Simulation summary

Task: estimate the PBE+U result for AlFe2O4 spinel (+3.6% shear strain between [001] and [110]).
Answer: highest spin moment of any atom 4.355 μ_B

Q: What does GFN1-xTB (tight binding) give for W3MoS8 (Imm2) (remark: doubtful)?
A: The electron effective mass is 0.88 m₀.